First-principles data

When a complex of an oxygen-site vacancy and an oxygen-site vacancy in beta-gallia (charge +1, spin 1/2, on the O site with 3 Ga at a mean 1.91 Å and the O site with 3 Ga at a mean 1.87 Å, about C1 symmetry, nucleus: Ga with 3 O at 1.87 to 1.91 Å and 1 Ga at 2.56 Å, 2.56 Å from the atom with the most spin) is calculated with PBEsol on HSE06 geometries (remark: this charge is never the stable one; the isotropic part lacks core polarization), the Fermi contact term for ⁶⁹Ga is 837 MHz and the ⁶⁹Ga anisotropic hyperfine parameter b (A∥ = a + 2b) is 25.3 MHz.

When iridium diffusing interstitially in niobium metal (Nb) in Im-3m is calculated with optB86b-vdW on r2SCAN geometries (remark: the same calculation in r2SCAN missed its lab check), the maximum saddle-point energy along the path, referenced to the guest atom on a substitutional site is 4.01 eV.

When InGaZnO4 in the R3m structure with 25% Pb occupancy of the Ga positions (dopant density 3.1×10²¹ cm⁻³) (crystal with Ga and Zn in separate layers, periodic array of neutral dopants, at the undoped r2SCAN lattice, no spin-orbit coupling) is calculated with LAK on r2SCAN geometries (remark: not checked against measurements; its carriers are neither clearly free nor bound), the calculated centroid of the majority-spin Pb s-derived in-gap level, measured from the valence band maximum is 1.85 eV, the calculated lower band edge of the majority-spin Pb s defect band within the gap, above EV is 1.15 eV, the calculated E_top of the majority-spin Pb s gap level − E_VBM is 2.12 eV, the occupancy of the majority-spin in-gap Pb s level is 86 % and the Pb projection of the majority-spin Pb s-like in-gap band is 35 %.

When the gas-phase reaction Cu(acac) → Cu + acac (acac: acetylacetonato) is calculated with a collision-limit estimate on CCSD(T)//PBE0-D3(BJ) (remark: not checked against measurements; the program warned about an electronic state), the log₁₀ of the upper-bound high-pressure-limit rate coefficient in s⁻¹ at 200 °C is -21.4, the log₁₀ of the upper-bound high-pressure-limit rate coefficient in s⁻¹ at 300 °C is -14.6 and the log₁₀ of the upper-bound high-pressure-limit rate coefficient in s⁻¹ at 400 °C is -9.8.

When Be on In's site next to P on In's site in zinc-blende InP in F-43m (charge -1, Cs symmetry, local vibrational mode: the 4th highest of 13 found about its light atoms) is calculated with r2SCAN (remark: further local modes may be missing; the cell may be too small; may lie within the host's longitudinal optical band), the KE(defect P)/KE(mode) is 0.39, the kinetic-energy fraction of the mode carried by the higher-contributing of 2 P atoms 2.32 Å from the defect's P is 0.22, the kinetic energy distribution (KED) fraction of the mode for P at 2.32 Å from the defect P (lower-share atom of 2) is 0.19, the squared amplitude of the normalized mass-weighted eigenvector on a P atom 2.24 Å from the defect Be is 0.08 and the angle of the mode eigenvector to a ⟨110⟩ axis at the defect's phosphorus atom is 2 degrees.

We ran PBEsol ΔSCF on r2SCAN+rVV10 geometries on an O atom (bonded to H and O, and to Si of the surface) of intact adsorbed H2O2 on bare β-Si3N4 (0001) surface (coverage 0.67 per nm²) (remark: not checked against measurements; the surface is metastable, as it has a lower form; at best metastable, as a reacted form is lower; less sure, as electrons probably drifted into a level that the hole pulls down) and found that its BE(O 1s) − BE(O 1s of O bonded to H and O in gaseous H2O2) is 0.18 eV.

When O-vacancy defect near the interface between GeO2 and Ge(001) (1.9 Å into the amorphous GeO2 from interface 1, total charge 0, reaction: Ge-Ge + HF → Ge-F + H-Ge) is calculated with r2SCAN (remark: one path at one site in one model; an end point may not be fully relaxed; not checked against measurements), the IS energy referenced to the separated reactants, neutral site and gas-phase HF is -0.35 eV and the apparent reaction barrier measured from the isolated neutral site and gaseous HF is 1.42 eV.

We ran RPBE//rev-vdW-DF2 on the bond-breaking step MoF5* → MoF4* + F* on oxygen-precovered molybdenum (110), 10.7 O nm⁻² (1.12 nm² cell) (remark: the layer rearranges into a higher form than its reference, and a lower one may exist; an adsorbed state may be short-lived; it may split as it lands; the layer has a lower arrangement that the search missed; the barrier may be too high, as the path starts above the reactants' lowest state) and found that its activation energy from the adsorbed reactant is 1.22 eV.

We ran r2SCAN on a Ga atom (bonded to 5 O; 3.15 Å from the defect) at an O vacancy holding one H (charge -1; as H on metal; the missing O was bonded to 1 In and 2 Ga; nearest metals Ga at 1.6 Å, In at 1.7 Å, Ga at 2.1 Å, Ga at 3.2 Å and Ga at 3.8 Å) in a-In-Ga-O (cation ratio In:Ga = 1:2) (remark: such values missed their lab check; a learned potential made the glass; metals trap two of the electrons, and in HSE06 such forms are almost never as stable as charge +1; the sign means little, as η is near 1) and found that its ⁷¹Ga NMR quadrupolar coupling parameter C_Q is 13.3 MHz and its quadrupolar asymmetry parameter ηQ is 0.98.

When a complex of an aluminum atom occupying a silicon lattice site and a boron atom occupying a silicon lattice site in sinoite (disilicon dinitride oxide) (in its lowest form at each charge) is calculated with HSE06 (remark: the supercell may bias an open shell's anisotropy; not checked against measurements), the lowest eigenvalue of the elastic dipole tensor in charge state +1, with the Fermi level at the VBM (positive for lattice expansion) is -8.2 eV, the intermediate principal value of the elastic dipole tensor (positive = expansive) for charge state +1, Fermi level at the VBM is -5.2 eV and the largest eigenvalue of the defect force-dipole tensor at charge +1, with the Fermi level at the valence band edge (positive when the defect expands the lattice) is 0.7 eV.

When RuCp2 adsorbed on 4H-SiC(000-1), with one H on each top C atom (coverage 1.02 per nm², intact) is calculated with r2SCAN+rVV10, the closest-contact distance between adsorbate H and surface H atoms not bonded to each other is 2.27 Å.

When the band of the Hf-O stretch of O bonded to Hf and Mo (mixed with the Mo-O stretch of O bonded to three Hf and Mo; Hf-O stretch of O bonded to two Hf and Mo; one mode per cell) at the reacting site after the step MoO2Cl2 → MoO2Cl* + Cl* on bare m-HfO2(-111) (1.3 nm² cell) is calculated with r2SCAN+rVV10 (remark: such values missed their lab check in r2SCAN+rVV10; the product may have lower forms), the harmonic wavenumber is 488 cm-1.